Computed values

Q: What does r2SCAN+rVV10 give for K3NaW2Tc2O12 in I-42d?
A: The lowest hole effective mass in any crystal direction is 0.52 m_e, the m_h* along the heaviest direction is 7.41 m_e, the valence-band DOS effective mass is 9.27 m_e, the splitting between the top two valence bands at the VBM is 0.00 eV, the minimum splitting between the top two valence bands near the VBM is 0.00 eV and the splitting between the spin-up and spin-down valence band maxima is 0.00 eV.